[r²SCAN+U] Cs2Rb2V3F10 in I4/mmm: calculated band gap = 3.05 eV